Simulation summary

HoNi2B (space group Pnma)
functional: r2SCAN+rVV10
remark: 4f levels left out
calculated band gap: 0.00 eV

(01-18) CdInPS surface (space group R3m, no. 160)
functional: r²SCAN
surface energy: 0.60 J/m²

MgFeGaO4 (space group Imma, no. 74)
functional: HSE06, on the structure from r2SCAN, of the electrons alone, at long wavelengths
birefringence: 0.094
refractive index: 1.949

InSb2Te4 (space group R-3m, no. 166), wavelength: 350, thickness: 10
functional: r2SCAN+rVV10
yellowness b*: -7
chroma C*: 7
share of sunlight that a flat surface absorbs: 38 %
transmittance of daylight through a film 10 nm thick: 11 %
width of the hyperbolic range of photon energy: 0.00 eV
contrast of the reflectance between polarisations at 350 nm: 3 points

Ca2Cu2HfS5 (space group C2/m, no. 12)
functional: ensemble Monte Carlo (on r2SCAN's valleys corrected by HSE06)
remark: still rising where the simulation ends
maximum drift velocity of electrons: 1.20 10⁷ cm/s

La3Bi2Se (space group Immm)
functional: r²SCAN
calculated band gap: 0.00 eV

Ca2(CN2)F2 (space group P-3m1, no. 164)
functional: rev-vdW-DF2
density: 2.66 g/cm³
energy above competing phases: 12 meV/atom

Re17Fe12 (space group I-43m, no. 217)
functional: r²SCAN
density: 16.42 g/cm³
energy above competing phases: 79 meV/atom
cohesive energy: 6.27 eV/atom
states at Fermi level: 0.62 per eV per atom

wurtzite GaAs (space group P63mc)
functional: MPB, on r2SCAN+rVV10 with the gap of HSE06
least pitch of two waveguides at 1550 nm: 1084 nm

MnAl2O4 spinel (space group Fd-3m, no. 227)
functional: r2SCAN+rVV10
free path beyond which half of the heat is carried at 300 K by the Boltzmann equation in r2SCAN: 47.5 nm
share of the heat-carrying phonons' scattering that is by four-phonon collisions at 300 K by the Boltzmann equation in r2SCAN: 3.0 %

antiperovskite Ba3SnO (space group Pm-3m, no. 221)
functional: r2SCAN+rVV10
shear modulus: 29 GPa
Young's modulus: 71 GPa

ScHf2Sb (space group Cmcm, no. 63)
functional: r²SCAN
density: 9.76 g/cm³
cohesive energy: 5.19 eV/atom
states at Fermi level: 0.537 per eV per atom

LiSn4Se5 (space group I4/m, no. 87)
functional: r2SCAN+rVV10, for the best-conducting or the mean polarisation
energy of the lowest plasmon for the best-conducting or the mean polarisation: 1.06 eV

PbNd2Si2Se8 (space group C2/c, no. 15)
functional: r2SCAN+rVV10
static permittivity: 16.2

BaIn2Al2 (space group I4/mmm, no. 139)
functional: r2SCAN, from the optical spectrum
plasma energy of the free electrons: 3.95 eV

Pr2Zn7Al (space group P-4m2, no. 115)
functional: PBEsol
density: 6.89 g/cm³
energy above competing phases: 3 meV/atom
states at Fermi level: 0.55 per eV per atom